We ran HSE06 with spin–orbit coupling on electron carriers in In2MgGeN4 in I-42m and found that its peak relaxation-time-normalized power factor at 300 K is 1.7 ×10¹⁰ W/(m K² s), its peak relaxation-time-normalized power factor at 600 K is 4.6 ×10¹⁰ W/(m K² s) and its peak relaxation-time-normalized power factor at 900 K is 8.2 ×10¹⁰ W/(m K² s).

We ran r²SCAN on ZrNiP2 in P4/nmm and found that its Ni–P nearest-neighbor distance is 2.26 angstrom, its P–P nearest-neighbor distance is 2.54 angstrom and its Zr–P nearest-neighbor distance is 2.74 angstrom.

We ran r²SCAN on Nb6Mg3O11 in P-3m1 (remark: By 300 K the gap moves by over half of itself, which is too much for a theory of second order) and found that its binding energy E_b of the Frohlich hole polaron is 104 meV and its binding energy E_b of the Frohlich electron polaron is 83 meV.

We ran r²SCAN on HfSi2O6 in C2/c and found that its ε_s is 7.1.